* surface step RhCl(PF3)2* + H* → Rh(PF3)2* + HCl* on an Rh(211) slab carrying 11.2 preadsorbed H atoms per nm², slab cell with a surface area of 1.78 nm²: rev-vdW-DF2 (remark: this method missed its lab check on clean surfaces' barriers; the clean surface was searched harder than the layer; only an estimate, as no saddle converged; a reactant or product has no intact minimum; the clean surface's value is doubtful) coverage-induced shift of the transition-state energy from its clean-surface value, both relative to the gas phase 1.01 eV
* the reaction MoOCl4* → MoOCl3* + Cl* on Si-terminated Mo3Si(110) precovered with 7.4 Cl per nm², 1.35 nm² cell: rev-vdW-DF2 (remark: this method missed its lab check on clean surfaces' barriers; the layer rearranges into a higher form than its reference, and a lower one may exist; only an estimate, as no saddle converged; it binds differently on the clean surface) coverage-induced shift of the transition-state energy from its clean-surface value, both relative to the gas phase 3.48 eV
* the reaction Al(CH3)2Cl* → Al(CH3)Cl* + CH3* on Al-terminated γ-TiAl(110) precovered with 7.3 Br per nm², 1.37 nm² cell: optB88-vdW//rev-vdW-DF2 (remark: the same calculation in rev-vdW-DF2 missed its lab check on clean surfaces' barriers; the layer has a lower arrangement that the search missed; the barrier may be too high, as the path starts above the reactants' lowest state; the surface itself rearranges; may include a further rebuilding of the surface; it binds differently on the clean surface) coverage-induced shift of the transition-state energy from its clean-surface value, both relative to the gas phase 0.86 eV
* bond scission H2O2* → OOH* + H* on Mo(110) bearing 1.1 coadsorbed toluene per nm², slab cell with a surface area of 1.75 nm²: r2SCAN+rVV10//rev-vdW-DF2 (remark: the same calculation in rev-vdW-DF2 missed its lab check on clean surfaces' barriers; only an estimate, as no saddle converged; a reactant or product has no intact minimum; the clean surface's cell may differ in width; the clean surface's value is doubtful) coverage-induced shift of the transition-state energy from its clean-surface value, both relative to the gas phase 0.03 eV
* reaction N2H4* → 2 NH2* on Ru(0001) precovered with 3.1 Me-amd per nm², 1.59 nm² cell, Me-amd: N,N'-dimethylacetamidinate: optB88-vdW//rev-vdW-DF2 (remark: the same calculation in rev-vdW-DF2 missed its lab check on clean surfaces' barriers; the clean surface's cell may differ in width) coverage-induced shift of the transition-state energy from its clean-surface value, both relative to the gas phase 1.19 eV
* formation of ScI2* and I* from ScI3* on the Al/Sc-terminated Al3Sc(111) slab with C2H5 preadsorbed at a surface density of 5.2 nm⁻², slab cell with a surface area of 1.16 nm²: optB88-vdW//rev-vdW-DF2 (remark: the same calculation in rev-vdW-DF2 missed its lab check on clean surfaces' barriers; the layer rearranges into a higher form than its reference, and a lower one may exist; getting through the layer probably has a higher barrier; only an estimate, as no saddle converged; it binds differently on the clean surface) coverage-induced shift of the transition-state energy from its clean-surface value, both relative to the gas phase 2.59 eV
* reaction Ti(CH3)2Cp2* → Ti(cyclo[CCHCHCHCH])(CH3)2(Cp)* + H* on Si-terminated C54-TiSi2(111) precovered with 5.5 I per nm², slab cell with a surface area of 1.82 nm²: optB88-vdW//rev-vdW-DF2 (remark: the same calculation in rev-vdW-DF2 missed its lab check on clean surfaces' barriers; the surface itself rearranges; the layer rearranges into a higher form than its reference, and a lower one may exist; the clean surface was searched harder than the layer) coverage-induced shift of the transition-state energy from its clean-surface value, both relative to the gas phase 0.54 eV
* surface reaction H2O2(ads) → OOH(ads) + H(ads) on Cp-covered Ir(111) (1.9 Cp nm⁻²), slab cell with a surface area of 1.61 nm²: rev-vdW-DF2 (remark: this method missed its lab check on clean surfaces' barriers; the layer has a lower arrangement that the search missed; the clean surface's cell may differ in width) coverage-induced shift of the transition-state energy from its clean-surface value, both relative to the gas phase -0.18 eV
* Co(CH2CHCH2)(CO)3(a) → Co(CH2CHCH)(CO)3(a) + H(a) on Si-terminated CoSi2(111) predosed to a coverage of 6.1 Co atoms/nm², slab cell with a surface area of 1.49 nm²: optB88-vdW//rev-vdW-DF2 (remark: the same calculation in rev-vdW-DF2 missed its lab check on clean surfaces' barriers; it binds differently on the clean surface; further bonds break past the saddle) coverage-induced shift of the transition-state energy from its clean-surface value, both relative to the gas phase -0.98 eV
* reaction Ni(CH2CHCH2)(Cp)* → Ni(CH2CHCH2)* + (Cp)* on Ni-terminated δ-Ni2Si(100) (axes b < a < c) precovered with 13.4 Si per nm², slab cell with a surface area of 1.05 nm²: optB88-vdW//rev-vdW-DF2 (remark: the same calculation in rev-vdW-DF2 missed its lab check on clean surfaces' barriers; DFT didn't follow the whole path; it binds differently on the clean surface) coverage-induced shift of the transition-state energy from its clean-surface value, both relative to the gas phase 1.00 eV
* reaction WOF4* + Si* → WOF3* + SiF* on Si-terminated tetragonal WSi2(112) precovered with 14.5 Si per nm², slab cell with a surface area of 1.24 nm²: optB88-vdW//rev-vdW-DF2 (remark: the same calculation in rev-vdW-DF2 missed its lab check on clean surfaces' barriers; the surface itself rearranges; the layer rearranges into a higher form than its reference, and a lower one may exist; the search may have missed a lower arrangement of the layer; the clean surface was searched harder than the layer; it binds differently on the clean surface) coverage-induced shift of the transition-state energy from its clean-surface value, both relative to the gas phase 0.45 eV
* reaction AlH(CH3)2* → AlH(CH3)* + CH3* on Al/Ni-terminated NiAl(110) precovered with 3.0 (EtCp) per nm², slab cell with a surface area of 1.64 nm²: r2SCAN+rVV10//rev-vdW-DF2 (remark: the same calculation in rev-vdW-DF2 missed its lab check on clean surfaces' barriers; the saddle has no imaginary mode on a rigid slab; the clean surface's cell may differ in width) coverage-induced shift of the transition-state energy from its clean-surface value, both relative to the gas phase 0.68 eV
* formation of AlI2* and I* from AlI3* on the Al/Co-terminated CoAl(110) slab with Cl preadsorbed at an areal density of 6.6 nm⁻², slab cell with a surface area of 0.91 nm²: rev-vdW-DF2 (remark: this method missed its lab check on clean surfaces' barriers; the saddle has no imaginary mode on a rigid slab; the layer rearranges into a higher form than its reference, and a lower one may exist; it binds differently on the clean surface) coverage-induced shift of the transition-state energy from its clean-surface value, both relative to the gas phase 2.70 eV
* elementary step Si2H6* → SiH3SiH2* + H* on the F-precovered (5.1 per nm²) Si-terminated PtSi(011) surface, axes b < a < c, slab cell with a surface area of 1.58 nm²: rev-vdW-DF2 (remark: this method missed its lab check on clean surfaces' barriers; it binds differently on the clean surface) coverage-induced shift of the transition-state energy from its clean-surface value, both relative to the gas phase 0.05 eV
* formation of SiH2CH3* and H* from SiH3CH3* on the Ni/Si-terminated NiSi(111) slab with Cl preadsorbed at an areal density of 6.9 nm⁻², slab cell with a surface area of 1.16 nm²: r2SCAN+rVV10//rev-vdW-DF2 (remark: the same calculation in rev-vdW-DF2 missed its lab check on clean surfaces' barriers; the saddle has no imaginary mode on a rigid slab; the surface itself rearranges; it binds differently on the clean surface) coverage-induced shift of the transition-state energy from its clean-surface value, both relative to the gas phase -0.09 eV
* surface step Mo(CO)6* → Mo(CO)5* + CO* on Si-terminated tetragonal MoSi2(112) with a preadsorbed I coverage of 4.8 nm⁻², slab cell with a surface area of 1.65 nm²: optB88-vdW//rev-vdW-DF2 (remark: the same calculation in rev-vdW-DF2 missed its lab check on clean surfaces' barriers; it binds differently on the clean surface) coverage-induced shift of the transition-state energy from its clean-surface value, both relative to the gas phase 0.75 eV
* CoH(PF3)4* → Co(PF3)4* + H* on Co-precovered Co/Si-terminated CoSi(100) (20.5 Co/nm²), slab cell with a surface area of 1.56 nm²: optB88-vdW//rev-vdW-DF2 (remark: the same calculation in rev-vdW-DF2 missed its lab check on clean surfaces' barriers; it binds differently on the clean surface; the clean surface's value is doubtful) coverage-induced shift of the transition-state energy from its clean-surface value, both relative to the gas phase -0.09 eV